Computed values

* cubic W5V3 [Im-3m]: r2SCAN elastic constant (C11) 452 GPa, elastic constant (C12) 190 GPa, elastic constant (C44) 83.6 GPa
* monoclinic Pt2Ca8Sb [C2/m]: r2SCAN elastic constant (C44) 15.7 GPa, elastic constant (C55) 19.6 GPa, elastic constant (C66) 2.4 GPa, elastic constant (C15) -5.4 GPa, elastic constant (C25) 2.2 GPa, elastic constant (C35) 0.7 GPa
* trigonal Mo2NbTi6 [P-3m1]: r2SCAN elastic constant (C11) 206 GPa, elastic constant (C12) 94.4 GPa, elastic constant (C13) 114 GPa, elastic constant (C33) 192 GPa, elastic constant (C44) 24.6 GPa, elastic constant (C14) -4.8 GPa
* hexagonal GaSrGe [P63/mmc]: r2SCAN elastic constant (C11) 120 GPa, elastic constant (C12) 27.7 GPa, elastic constant (C13) 27.6 GPa, elastic constant (C33) 67.2 GPa, elastic constant (C44) 41.5 GPa
* triclinic C24H24MnN6O8S2 [P-1]: r2SCAN+rVV10 elastic constant (C11) 30.7 GPa, elastic constant (C12) 18.4 GPa, elastic constant (C13) 28.6 GPa, elastic constant (C22) 31.1 GPa, elastic constant (C23) 15.7 GPa, elastic constant (C33) 112 GPa
* monoclinic Ba2SiP2 [P21/c]: r2SCAN+rVV10 elastic constant (C11) 85.2 GPa, elastic constant (C12) 24.6 GPa, elastic constant (C13) 17.7 GPa, elastic constant (C22) 77.8 GPa, elastic constant (C23) 23.9 GPa, elastic constant (C33) 97.2 GPa
* triclinic BiAg2S3 [P-1]: r2SCAN elastic constant (C11) 75.9 GPa, elastic constant (C12) 41.6 GPa, elastic constant (C13) 37.0 GPa, elastic constant (C22) 65.9 GPa, elastic constant (C23) 26.1 GPa, elastic constant (C33) 67.8 GPa
* orthorhombic ZnZrHfN [Cmcm]: r2SCAN elastic constant (C11) 300 GPa, elastic constant (C12) 89.8 GPa, elastic constant (C13) 83.1 GPa, elastic constant (C22) 264 GPa, elastic constant (C23) 65.3 GPa, elastic constant (C33) 360 GPa
* tetragonal Ag3La2Sr [P4/mmm]: r2SCAN elastic constant (C11) 64.9 GPa, elastic constant (C12) 34.3 GPa, elastic constant (C13) 33.5 GPa, elastic constant (C33) 68.3 GPa, elastic constant (C44) 19.2 GPa, elastic constant (C66) 22.2 GPa
* monoclinic Ni2YLa3 [C2/m]: r2SCAN elastic constant (C46) -5.0 GPa
* Co2Mn3O8 [Pmn21]: r2SCAN+U elastic constant (C44) 32.6 GPa, elastic constant (C55) 48.4 GPa, elastic constant (C66) 109 GPa
* orthorhombic Al3ZnRh4 [Pmmm]: r2SCAN elastic constant (C11) 358 GPa, elastic constant (C12) 139 GPa, elastic constant (C13) 139 GPa, elastic constant (C22) 368 GPa, elastic constant (C23) 124 GPa, elastic constant (C33) 367 GPa